DFT results

Within PBE0-D3(BJ) on r2SCAN+rVV10 geometries, the reaction Si-N + HCl → Si-Cl + H-N of one molecule with one Si-N bond in Si36N22C28H54 model of a-SiCN:H at 39 at% H (a single 1.77 Å bond taken as typical, Si under attack has 1 Si–N and 3 Si–C bonds, leaving N bridges 3 Si with angles of 113° and 119° to the attacked bond) (remark: the glass is a bond-switching model; the highest of 2 saddles) is found to have a calculated gap of the cell at Γ (at the transition state) of 4.79 eV.